| Crystal | System | Functional | Remark | Electron work function [eV] |
|---|---|---|---|---|
| Pt<sub>3</sub>SeS<sub>5</sub> | copper substitutional on platinum (Cu<sub>Pt</sub>) (next to 6 S) in a sheet, 1 of 9 replaced | vdW-DF2 | doubtful | 5.8 |